Simulation summary

- orthorhombic AgScNpSe<sub>4</sub> (space group Imma, orthorhombic): r²SCAN+rVV10 electron effective mass 13.00 m_e